Computed values

When trigonal BaMg2P2(0001) on a cubic Mg2Ge(111) substrate, coincidence cell 2 is calculated with r2SCAN+rVV10, the work of separation is 0.925 J m⁻², the minimum interfacial distance is 2.61 Å and the interface dipole is -0.145 eV.